formula & symmetry & theory & result \\
\hline
tetragonal FePd2Pt & P4/mmm & r2SCAN & worst-axis ρ0λ 10.7 ×10⁻¹⁶ Ω m²; spin polarization of the current 54 % \\
monoclinic Y2ScZrSb4 & P2/m & r2SCAN+rVV10 & worst-axis ρ0λ 26.9 ×10⁻¹⁶ Ω m² \\
orthorhombic Ta2NbW3Mo6 & Immm & r2SCAN & worst-axis ρ0λ 8.50 ×10⁻¹⁶ Ω m² \\
tetragonal Fe5Co2 & I4/mmm & r2SCAN & worst-axis ρ0λ 13.4 ×10⁻¹⁶ Ω m²; spin polarization of the current 77 % \\